First-principles data

Cd incorporated on the Ga sublattice (site 3 of 6) in Ga3N2As (P3m1, #156) (1/18 substitution) was studied in DFT (r2SCAN), where its N(E) within ~0.4 eV of E_F equals 0.064 states/eV per atom.

TiCo2Ni3Al4 (P4mm) was studied in DFT (PBEsol), where its N(E) within ~0.4 eV of E_F equals 0.669 states/eV per atom.

Within BLYP, NiSi2 (Fm-3m) is found to have a N(E) within ~0.4 eV of E_F of 0.281 states/eV per atom.

Within TM, a neutral vacant Ba site in BaRu2BP (I4mm, #107) (simulation box of 25 atoms) (remark: doubtful: the average over energy may be far from the value at the Fermi level itself, and can even change the other way) is found to have a N(E) within ~0.4 eV of E_F of 0.452 states/eV per atom.

Within DFT (PBEsol), Mg8Pd2Ag4SnSi (C2/m) is found to have a N(E) within ~0.4 eV of E_F of 0.292 states/eV per atom and a ΔE_mix vs. R-3m Mg4PdAg2Sn and R-3m Mg4PdAg2Si of 0.818 meV atom⁻¹.

Within optB88-vdW, Zn substituting for Al in Ba2Al (I4/mmm) (1 in 9) is found to have a N(E) within ~0.4 eV of E_F of 0.870 states/eV per atom.

Within HISS, Fe5Al8 (I-43m, #217) is found to have a N(E) within ~0.4 eV of E_F of 0.253 states/eV per atom, a spin polarisation of the electronic states near the Fermi level of 4.74 % and a largest local spin magnetic moment μ_spin of 2.892 μ_B.

Within HSEsol, Pd3In (Pm-3m, #221) is found to have a N(E) within ~0.4 eV of E_F of 0.538 states/eV per atom.